DFT results

* the gas-phase protolysis RuCl3F + HF → RuCl2F2 + HCl: PBE0-D3(BJ)//ωB97X-D3(BJ) (remark: the same calculation in ωB97M-V missed its lab check on activation energies; the saddle lies below the separated products; a ground state's spin is unsure) activation enthalpy at 298 K (from separated reactants, quintet path) 12.6 kJ/mol
* m-ZrO<sub>2</sub>, Cr at the Zr position (Cr<sub>Zr</sub>), charge -2, spin 2, about C1 symmetry, nucleus: O with 1 Cr at 2.12 Å and 3 Zr at 2.14 to 2.25 Å, 2.12 Å from the atom with the most spin: HSE06 integrated p spin density inside the atomic PAW sphere -0.004 electrons
* Si0.5Ge0.5(100), with OH on each dimer's Si and H on its Ge, on alternate sides of the row, Si atom (in H2ISi; bonded to 2 H and I, and to Ge of the surface) of reacted SiH2I2 (split into H2ISi (on Ge) and I (on Si)), coverage 0.82 per nm²: HSE06 ΔSCF on r2SCAN+rVV10 geometries (remark: its lab check passed, but had no case like this; one random arrangement of the alloy; other products may be lower) Si 2p3/2 core-level binding energy (CLBE, from the surface's pre-adsorption vacuum level, aligned to one measured peak) 105.30 eV, Si 2p3/2 binding energy shift relative to the substrate peak 1.57 eV
* amorphous oxide of In and Zn in the atomic ratio 1:5, Zn atom (neighbours O at 1.81, 1.90 and 1.94 Å; nearest metal Zn at 2.70 Å; 2.26 Å from the defect) at interstitial H (charge +1; as a hydroxyl; nearest metals Zn at 2.3 Å, Zn at 2.4 Å, Zn at 2.6 Å, Zn at 2.7 Å and Zn at 2.8 Å): LAK ΔSCF on r2SCAN geometries (remark: not checked against measurements; a learned potential made the glass; includes a lasting rearrangement of the glass; without the cell's charged background, about 0.2 eV higher per unit of positive charge) Zn 2p binding energy relative to the average for zinc in the defect-free film 0.39 eV
* β-Ga<sub>2</sub>O<sub>3</sub>(010) slab with a fluorinated surface holding 11.6 F per nm², reaction Ga(THF)2* + 3 F* → Ga vacancy + GaF3(THF)2(g) at a top Ga atom (originally bonded to 3 F and 2 O), surface area of 1.37 nm² per cell: RPBE//r2SCAN+rVV10 (remark: not checked against measurements; a state may be metastable; the surface is metastable, as it has a lower form) energy change on desorption of the etch product 1.35 eV
* interstitial H atom in the vicinity of the a-ZrO<sub>2</sub>/a-Al<sub>2</sub>O<sub>3</sub> interface, 4.2 Å from interface 2 in a-ZrO<sub>2</sub>, bonded to 1 O for q = +1 and to 2 Zr for q = -2: TASK (remark: one site in one model; the glass itself may hold the carrier; the same calculation in HSE06 missed its lab check) thermodynamic transition level ε(-1/-2) relative to the valence band maximum of amorphous ZrO<sub>2</sub> 4.37 eV
* amorphous oxide of In and Zn in the atomic ratio 1:3, Zn atom (bonded to 4 O; 3.61 Å from the defect) at an O vacancy holding one H (charge -1; as H on metal; the missing O was bonded to 1 In and 3 Zn; nearest metals Zn at 1.9 Å, Zn at 2.0 Å, Zn at 2.1 Å, In at 2.2 Å and Zn at 3.1 Å): r2SCAN (remark: not checked against measurements; a learned potential made the glass; it may ionize in a larger cell; metals trap two of the electrons, and in HSE06 such forms are almost never as stable as charge +1; without the cell's charged background, about 0.2 eV higher per unit of positive charge; with the core hole its sign may differ) initial-state Zn 1s core-level shift (CLS) from the mean Zn binding energy in the defect-free film -0.38 eV, Zn 1s BE shift (initial state only, same atom, defective minus pristine) -0.13 eV
* the gas-phase protolysis Pt(MeCp)(CH3)(NH2)2 + NH3 → Pt(MeCp)(NH2)3 + CH4: ωB97M-V//ωB97X-D3(BJ) (remark: this method missed its lab check on transition metals' reaction enthalpies; a ground state's spin is unsure) enthalpy of reaction at 298 K 31.9 kJ mol⁻¹, reaction Gibbs energy Δ<sub>r</sub>G at 100 °C and 1 bar 37.4 kJ mol⁻¹, reaction Gibbs energy Δ<sub>r</sub>G at 200 °C and 1 bar 38.9 kJ mol⁻¹, reaction Gibbs energy Δ<sub>r</sub>G at 300 °C and 1 bar 40.4 kJ mol⁻¹, reaction Gibbs energy Δ<sub>r</sub>G at 400 °C and 1 bar 42.0 kJ mol⁻¹
* O<sub>3</sub> adsorbed on a bare NiO(100) slab, 0.73 intact molecules per nm²: r2SCAN+rVV10 (remark: the gap nearly closes, so it's sensitive to the cell and method; no Hubbard U) deformation energy of the substrate 0.75 eV, E(adsorbate in adsorbed geometry) − E(relaxed free adsorbate) 0.44 eV, adsorbate-surface interaction energy E<sub>int</sub> at the adsorbed geometry -3.17 eV, ΔE<sub>c</sub>,nl on adsorption (nonlocal dispersion term) -0.21 eV, change in zero-point vibrational energy on adsorption 0.03 eV, highest normal-mode wavenumber of the adsorbate in the harmonic approximation 1006 1/cm
* silicon (110) terminated by hydrogen on each top silicon atom, then given 3.2 more hydrogen atoms per nm², recoil ejection of SiH3 from the surface, 1.25 nm² cell, 0 K, one simulation of a 4.1 eV kick along the outward normal to the whole SiH<sub>3</sub> unit, which is anchored by 1 Si-Si bond and whose Si sits 0.91 Å below the top atom: r2SCAN molecular dynamics highest force resisting detachment of SiH<sub>3</sub> from the surface 1.97 eV/Å, SiH<sub>3</sub> displacement along the outward normal at peak force 0.73 Å, ejection angle from the surface normal as the SiH<sub>3</sub> clears the surface 35 °, parallel kinetic energy E<sub>∥</sub> of SiH<sub>3</sub> on clearing the surface 0.15 eV, rovibrational kinetic energy of SiH<sub>3</sub> as it clears the surface 0.00 eV, kinetic energy E<sub>k</sub> of the slab as the SiH<sub>3</sub> comes free of the surface 0.34 eV
* reaction Ru(cymene)(chd)* → Ru(cymene)* + chd* on Ru(0001) precovered with 5.0 O per nm², 1.59 nm² cell, chd: 1,3-cyclohexadiene, cymene: p-cymene: harmonic transition-state theory on optB88-vdW//rev-vdW-DF2 (remark: the same calculation in rev-vdW-DF2 missed its lab check on clean surfaces' barriers; the barrier may be too high, as the path starts above the reactants' lowest state; the path may rise further; any barrier to entering the layer is left out; only an estimate, as no saddle converged; may be too fast, as any rise to the separated fragments isn't counted) decadic logarithm of the reactive sticking coefficient at 300 °C in the absence of blocking by the layer -3.4
* Cl-covered monoclinic HfO<sub>2</sub>(-111) with 2.3 terminal (on-top) and 6.9 bridging Cl per nm², recoil ejection of O from the surface, O sitting 3.14 Å below the top atom, 4-fold coordinated to substrate Hf, one run after a 13.65 eV kick straight out along the normal, lateral cell area 1.31 nm², 0 K: r2SCAN molecular dynamics ΔPE at 4.25 fs 1.01 eV, ΔPE at 8.78 fs 3.17 eV, ΔPE at 13.02 fs 5.76 eV, ΔPE at 19.13 fs 8.16 eV, ΔPE at 26.32 fs 8.65 eV, ΔPE at 32.56 fs 8.98 eV
* wurtzite GaN (space group P63mc), W on Ga's site, charge +2, spin 1/2, about Cs symmetry, nucleus: Ga with 4 N at 1.92 to 2.03 Å, 3.27 Å from the atom with the most spin, mean of 2 alike: HSE06 ⁶⁹Ga quadrupole coupling constant 28.9 MHz, EFG asymmetry parameter η 0.22, Voronoi atomic spin population ρ 0.006 electrons, PAW-sphere s spin population of the atom 0.002 electrons, integrated p spin density inside the atomic PAW sphere 0.003 electrons, d-orbital spin population in the atom's PAW sphere 0.001 electrons
* h-BN, N antisite on the B site adjacent to a B vacancy (N<sub>B</sub>–V<sub>B</sub>), at the measured lattice, charge -2, spin 1/2, about C1 symmetry, nucleus: N with 1 N at 1.42 Å and 2 B at 1.44 to 1.47 Å, 1.42 Å from the atom with the most spin: r2SCAN on HSE06 geometries C<sub>Q</sub>(¹⁴N) 4.82 MHz, Voronoi atomic spin population ρ 0.034 electrons
* CH<sub>3</sub>O adsorbed on Ir(211) with an F precoverage of 12.8 nm⁻², in-plane cell area 1.09 nm²: rev-vdW-DF2 (remark: this method missed its lab check on clean surfaces; the layer rearranges into a higher form than its reference, and a lower one may exist) formation energy relative to CH<sub>4</sub>(g), H<sub>2</sub>O(g) and H<sub>2</sub>(g) 1.02 eV, change in adsorption energy relative to the clean surface (positive = weaker binding) 0.76 eV
* wet-etch step in which aqueous OH⁻ breaks the Si-O bond of the SiO<sub>2</sub> cluster model Si(OSiH<sub>3</sub>)(OH)<sub>2</sub>-OSiH<sub>3</sub>, no extra explicit waters, [etchant] = 1 mol/L, by an associative mechanism: ωB97M-V/C-PCM//B3LYP-D4 (remark: this method missed its lab check; with so few waters the separated reactants lie too high, so the etchant seems too reactive) Gibbs free energy of the reactant complex relative to the separated reactants at 25 °C -72.9 kJ mol⁻¹, ΔG at 25 °C from the separated reactants to the first transition state (Si–O bond formation with hydrogen transfer) -23.1 kJ mol⁻¹, relative Gibbs energy of the intermediate adduct (25 °C, separated reactants taken as zero) -79.1 kJ mol⁻¹, ΔG<sub>TS2</sub> relative to the free reactants (Si-O breaking, T = 25 °C) -53.1 kJ mol⁻¹, relative Gibbs energy of the post-reaction complex (25 °C, separated reactants as zero) -68.7 kJ mol⁻¹
* 8-formula-unit CaTiO<sub>3</sub> perovskite supercell with 1 Nd substituted for Ca and 1 Al for Ti, single SQS, zero stress, space group P1: PBEsol (remark: not checked against measurements) lowest zone-center optical phonon frequency of the 40-atom cell without LO-TO splitting 59 1/cm, maximum optical phonon frequency at Γ (40-atom cell, LO–TO splitting neglected) 799 1/cm
* InAs(110) (bare), band of the C-H stretch of CH3 bonded to N (the higher in wavenumber of 2 such; 2 modes per cell) at the reacting site after the step SiMe3(NMe2) → SiMe3* + NMe2*, in-plane cell area of 1.6 nm²: rev-vdW-DF2 (remark: not checked against measurements; the product may have lower forms) infrared band strength per cell for out-of-plane polarisation 93 km/mol
* 1,3-cyclohexadiene/Pt(111) adsorption system, chd: 1,3-cyclohexadiene: r2SCAN+rVV10//rev-vdW-DF2 (remark: the same calculation in rev-vdW-DF2 missed its lab check) adsorption energy (negative values indicate binding) -2.92 eV, formation energy referenced to gas-phase CH<sub>4</sub> and H<sub>2</sub> 4.48 eV
* CH<sub>2</sub>C(CH<sub>2</sub>)NCH* on NiSi(010) (Ni/Si termination, cell with b < a < c): rev-vdW-DF2 net atoms-in-molecules (AIM) charge of the adsorbate -1.88 e, ΔΦ<sub>ads</sub> at an area of 1.16 nm² per adsorbate -0.59 eV, upper end of the adsorbate's harmonic vibrational spectrum 3151 1/cm
* hydroxylated h-La<sub>2</sub>O<sub>3</sub>(0001) with 10.0 OH nm⁻², surface O atom (bonded to H and 2 La, and to Zr of the adsorbate; level with the adsorbate-free surface's top heavy atom; one of 2 alike) beside the adsorbed product of the step O-Zr(C5H5)(NMe2)2* + H2O → O-Zr(C5H5)(NMe2)(OH)* + HNMe2 (earlier: ZrCp(NMe2)3 binds at O-H and loses NMe2 as HNMe2), surface coverage 0.83 nm⁻²: r2SCAN on r2SCAN+rVV10 geometries (remark: one of several forms of this termination; the surface is metastable, as it has a lower form; the product may have lower forms) net Bader charge of the oxygen atom in the ground state -1.36 e, initial-state O 1s CLS range over like atoms (max − min) 0.35 eV
* Aurivillius-phase Ta<sub>2</sub>Bi<sub>2</sub>SrO<sub>9</sub> (space group Cmc2<sub>1</sub>, no. 36), Mn at the Bi position (Mn<sub>Bi</sub>): HSE06 (remark: less sure for a partly filled d or f shell; the host's gap is unsure; this method missed its lab check) (4+/3+) charge transition level above the VBM 0.30 eV, (4+/3+) charge transition level below the CBM 3.45 eV, (3+/+) charge transition level above the VBM 0.70 eV, (3+/+) charge transition level below the CBM 3.06 eV, (+/0) charge transition level above the VBM 0.99 eV, (+/0) charge transition level below the CBM 2.77 eV
* cubic NbC (space group Fm-3m, no. 225), vacancy-mediated Re diffusion, on the Nb sublattice, in a pair with one Nb vacancy: optB86b-vdW on r2SCAN geometries (remark: not checked against measurements) binding energy of the solute–vacancy pair (positive values mean binding) 0.29 eV
* amorphous In-Zn oxide (In:Zn = 2:1), O atom (neighbours Zn at 1.97 Å (which has 4 O), In at 2.02 Å (5 O), Zn at 2.04 Å (5 O); 3.74 Å from the defect) at an O vacancy (charge 0; the missing O was bonded to 1 In and 3 Zn; nearest metals Zn at 1.9 Å, In at 2.2 Å, Zn at 2.3 Å, Zn at 2.3 Å and In at 3.3 Å): r2SCAN (remark: not checked against measurements; a learned potential made the glass; includes a lasting rearrangement of the glass; with the core hole its sign may differ) initial-state O 1s core-level shift (CLS) from the mean O binding energy in the defect-free film -0.04 eV, O 1s BE shift (initial state only, same atom, defective minus pristine) 0.36 eV